r2SCAN meta-GGA run on amorphous InGaZnO4 generated with a cooling rate of 3 K/ps, O atom (neighbours Zn at 1.94 Å (which has 5 O), Zn at 2.01 Å (4 O), In at 2.13 Å (5 O), Zn at 2.14 Å (4 O); 2.44 Å from the defect) at interstitial H (charge -1; as H on metal; nearest metals Zn at 1.6 Å, Zn at 1.7 Å, Ga at 2.7 Å, In at 2.9 Å and In at 3.3 Å) (remark: not checked against measurements; a learned potential made the glass; usually not the lowest form at this charge; without the cell's charged background, about 0.2 eV higher per unit of positive charge; with the core hole its sign may differ) finished: initial-state O 1s binding energy relative to the average for oxygen in the defect-free film = -0.47 eV, ΔE_B(O 1s, initial state) with respect to the same site in the defect-free cell = -0.70 eV